At the r2SCAN meta-GGA level, the (100) surface of SrAg2SiSe2S2 (C2) (ending in Ag over SeS) shows an outward relaxation of surface Ag atoms relative to the slab center of -0.28 angstrom.

According to r2SCAN+U, the (310) surface of Zn2VO(PO4)2 (I4cm) (ending in O over O, O and ZnOP) has an outward relaxation of surface O atoms relative to the slab center of 0.04 angstrom.

At the r2SCAN meta-GGA level, the (111) double perovskite LiBa2OsO6 surface (half a layer of Li termination above BaO3) shows an outward relaxation of surface Li atoms relative to the slab center of -0.58 angstrom.

At the r2SCAN meta-GGA level, the (101) surface of Sr2Cu2ZnO2S2 (I4/mmm) (ending in half a plane of ZnO over S) shows an outward relaxation of surface O atoms relative to the slab center of -0.02 angstrom and an outward relaxation of surface Zn atoms relative to the slab center of -0.06 angstrom.

According to r2SCAN meta-GGA, the (0001) delafossite YbAgO2 surface (half a layer of Ag termination above O) has an outward relaxation of surface Ag atoms relative to the slab center of -0.71 angstrom.

At the r2SCAN+rVV10 level, the (100) surface of Zr2Te (C2/m) (ending in Te over Zr) shows an outward relaxation of surface Te atoms relative to the slab center of 0.03 angstrom.

According to r2SCAN meta-GGA, the (001) Ba6Si2O surface (P21/c) (half a layer of O termination above 2 Ba) has an outward relaxation of surface O atoms relative to the slab center of -0.61 angstrom.

At the r2SCAN meta-GGA level, the (111) RbSm3F10 surface (Fm-3m) (3 F termination above 3 F and RbSm3) shows an outward relaxation of surface F atoms relative to the slab center of 0.04 angstrom.

At the r2SCAN meta-GGA level, the (110) cubic perovskite caesium cadmium fluoride surface (Pm-3m) (half a layer of F termination above CsCdF) shows an outward relaxation of surface F atoms relative to the slab center of -0.28 angstrom.

According to r2SCAN meta-GGA, the (010) KNaGeO3 surface (Pna21) (K termination above O) has an outward relaxation of surface K atoms relative to the slab center of 0.06 angstrom.

According to r2SCAN+rVV10, the (10-10) face of antarcticite (CaCl2·6H2O) (H termination above ClH2) has an outward relaxation of surface H atoms relative to the slab center of -0.25 angstrom.

According to r2SCAN+rVV10, the (001) CuGa3As2Te2 surface (P-4m2) (half a layer of Cu termination above Te) has an outward relaxation of surface Cu atoms relative to the slab center of -1.21 angstrom.

According to r2SCAN+rVV10, the (001) face of Na(H3PO4)(HSO4) (P21) (O termination above Na) has an outward relaxation of surface O atoms relative to the slab center of 0.20 angstrom.

At the r2SCAN meta-GGA level, the (131) Y6AuS5 surface (C2/m) (Y6AuS5 termination above Y6AuS5) shows an outward relaxation of surface Y atoms relative to the slab center of -0.14 angstrom, an outward relaxation of surface S atoms relative to the slab center of 0.09 angstrom and an outward relaxation of surface Au atoms relative to the slab center of 0.08 angstrom.

At the r2SCAN meta-GGA level, the (0001) Ca2LaAg2Al7 surface (R-3m) (half a layer of Al termination above Ca) shows an outward relaxation of surface Al atoms relative to the slab center of -0.16 angstrom.

At the r2SCAN meta-GGA level, the (101) surface of TbRh2B2C (I4/mmm) (ending in half a plane of Tb over Rh) shows an outward relaxation of surface Tb atoms relative to the slab center of -0.42 angstrom.

According to r2SCAN meta-GGA, the (10-1) surface of Hf2NiP (P21/m) (ending in 2 Hf over NiP) has an outward relaxation of surface Hf atoms relative to the slab center of -0.14 angstrom.

According to r2SCAN meta-GGA, the (111) PrAsSe surface (P4/nmm) (Pr termination above Se) has an outward relaxation of surface Pr atoms relative to the slab center of -0.22 angstrom.

According to r2SCAN meta-GGA, the (001) Au3In surface (Pmmn) (AuIn termination above 2 Au) has an outward relaxation of surface Au atoms relative to the slab center of -0.21 angstrom and an outward relaxation of surface In atoms relative to the slab center of -0.08 angstrom.

According to r2SCAN meta-GGA, the (102) face of famatinite (Cu3SbS4) (S termination above Cu3SbS2) has an outward relaxation of surface S atoms relative to the slab center of -0.12 angstrom.

At the r2SCAN+rVV10 level, the (10-1) Al2Te5 surface (C2/m) (half a layer of Te termination above Te and Te) shows an outward relaxation of surface Te atoms relative to the slab center of -0.53 angstrom.

According to r2SCAN meta-GGA, the (110) surface of Y3InC (Pm-3m) (ending in half a plane of Y over YInC) has an outward relaxation of surface Y atoms relative to the slab center of -0.46 angstrom.

According to r2SCAN meta-GGA, the (201) BaAuGa surface (P213) (Au termination above Au and BaGa) has an outward relaxation of surface Au atoms relative to the slab center of -0.92 angstrom.

According to r2SCAN meta-GGA, the (010) face of BaZnF4 (barium zinc fluoride) (Cmc21) (F termination above F and Ba) has an outward relaxation of surface F atoms relative to the slab center of -0.09 angstrom.

According to r2SCAN meta-GGA, the (001) CaMg4Si3 surface (P4/mmm) (half a layer of Ca termination above Si) has an outward relaxation of surface Ca atoms relative to the slab center of -0.20 angstrom.

According to r2SCAN meta-GGA, the (011) ordered Mg0.5Zn1.5Ga surface (Immm) (Zn termination above Mg) has an outward relaxation of surface Zn atoms relative to the slab center of -0.86 angstrom.

At the r2SCAN+rVV10 level, the (110) surface of Hg4TeS3 (Pmn21) (ending in HgS over Hg) shows an outward relaxation of surface S atoms relative to the slab center of 0.04 angstrom and an outward relaxation of surface Hg atoms relative to the slab center of -0.47 angstrom.

At the r2SCAN meta-GGA level, the (001) Mg6Ir surface (Cmcm) (half a layer of Mg termination above Mg) shows an outward relaxation of surface Mg atoms relative to the slab center of -0.08 angstrom.

According to r2SCAN meta-GGA, the (100) Zr4Co2In5 surface (P2/m) (half a layer of In termination above In and Zr) has an outward relaxation of surface In atoms relative to the slab center of 0.27 angstrom.

According to r2SCAN meta-GGA, the (101) Ti2Ni2GaSb surface (I-42d) (half a layer of Ni termination above TiSb, Ni and TiGa) has an outward relaxation of surface Ni atoms relative to the slab center of -0.22 angstrom.

At the r2SCAN meta-GGA level, the (061) Co3Al2B2 surface (Cmmm) (B termination above Co) shows an outward relaxation of surface B atoms relative to the slab center of -0.12 angstrom.

According to r2SCAN+rVV10, the (01-12) face of Sb2Se3 (antimony(III) selenide) (R-3c) (Se termination above Sb) has an outward relaxation of surface Se atoms relative to the slab center of 0.03 angstrom.